Nb$_7$V$_2$O$_{10}$ (P4/mmm, No. 123), gap: HSE06, wavelength: 310, period: 100, width: 30, height: 150
functional: Meep, on r2SCAN+U
extinction ratio of the wire-grid polarizer at 310 nm: 21.0 dB
wire-grid pass-axis transmission (310 nm): 57 %